DFT results

With r2SCAN+rVV10, we obtain for Nb₃MoSe₂Te₆ in P3m1 (uniaxial [1-100] strain of -1.5%) (remark: doubtful: two programs disagree under rev-vdW-DF2) a lattice parameter c of 27.61 Å.
Calculations on URh₂Ge₂ in I4/mmm (uniaxial [100] strain of +1.6%) with PBEsol yield a lattice parameter c of 10.31 Å, a mass density of 11.56 g/cm3, an average nearest-neighbour interatomic distance of 2.568 Å, a minimum first-shell distance around Rh of 2.435 Å, a longest center-to-vertex distance in the Rh coordination polyhedron of 2.449 Å and an average transverse strain of -0.591 %. In the lab, unstrained URh2Ge2 (ThCr2Si2 type, I4/mmm) shows a = 4.155, c = 9.771 Å (polycrystal).